DFT results

formula  symmetry  theory  result
RhCuNa<sub>2</sub>Cl<sub>6</sub>  R3  HSE06  density 2.971 g/cm³; mean distance to the nearest neighbour 2.390 Å; lattice constant a 6.624 Å; mean distance from the Cu site to its 6 nearest neighbours 2.924 Å
SiGeN<sub>2</sub>  Pmn2<sub>1</sub>  r²SCAN  density 3.939 g/cm³; mean distance to the nearest neighbour 1.751 Å; lattice constant a 2.965 Å; lattice constant b 4.923 Å; lattice constant c 7.436 Å; mean distance from Si to its 3 nearest neighbours 1.729 Å
BiPdOs  F-43m  r²SCAN  density 13.84 g/cm³; mean distance to the nearest neighbour 2.701 Å; lattice constant a 6.237 Å; mean distance from the Bi site to its 8 nearest neighbours 2.701 Å
Co<sub>4</sub>PdLa  Cmmm  r²SCAN  density 8.578 g/cm³; mean distance to the nearest neighbour 2.531 Å; lattice constant a 4.781 Å; lattice constant b 9.741 Å; lattice constant c 3.999 Å; mean distance from the Co site to its first shell of neighbours 2.585 Å
LaC  I-43m  r²SCAN  density 4.251 g/cm³; mean distance to the nearest neighbour 2.351 Å; lattice constant a 7.784 Å; mean distance from the C site to its 4 nearest neighbours 2.492 Å
Nb<sub>3</sub>Ta<sub>3</sub>As<sub>3</sub>Sb<sub>2</sub>P  C2  r²SCAN  density 9.904 g/cm³; mean distance to the nearest neighbour 2.612 Å; lattice constant a 4.994 Å; lattice constant b 11.88 Å; lattice constant c 7.855 Å; β of the conventional cell 108.2 °
GaIn<sub>2</sub>Sc<sub>3</sub>N<sub>6</sub>  P-3m1  r²SCAN  density 6.260 g/cm³; mean distance to the nearest neighbour 2.240 Å; lattice constant a 3.211 Å; lattice constant c 15.39 Å; mean distance from the Ga site to its 6 nearest neighbours 2.195 Å
Sb<sub>6</sub>WO<sub>12</sub>  R-3  r²SCAN  density 5.842 g/cm³; mean distance to the nearest neighbour 1.961 Å; mean distance from Sb to its 7 nearest neighbours 2.641 Å